Computed values

gas-phase reaction SiCl3(NHEt) → SiHCl3 + HN=CHMe
functional: PBE0-D3(BJ)
modulus of the imaginary harmonic frequency of the transition structure: 595 1/cm
d_TS(C-H), breaking bond: 1.878 Å
d_TS(Si-N), breaking bond: 1.819 Å
length of the incipient Si-H bond at the first-order saddle point: 1.607 Å